DFT results

gaseous Ti(SH)2⁺, doublet, cation of: bis(sulfanyl)titanium by ωB97X-D3(BJ) => center–ligand internuclear distance R(Ti–S) 2.218 Å, angle subtended at Ti by two S atoms 116 degrees